Calculated properties

Formula & Case & Functional & Remark & Isotropic ⁶⁷Zn hyperfine coupling a [MHz] & Axial ⁶⁷Zn hyperfine coupling b (A∥ = a + 2b) [MHz] \\
\hline
zincite (zinc monoxide) & Cu incorporated on the Zn sublattice paired with Na incorporated on the Zn sublattice, charge -1, spin 1/2, about Cs symmetry, nucleus: Zn with 4 O at 1.92 to 1.98 Å, 3.2 Å from the atom with the most spin, mean of 2 alike & hybrid DFT (HSE06) & the isotropic part lacks core polarization & -2.40 & -0.30 \\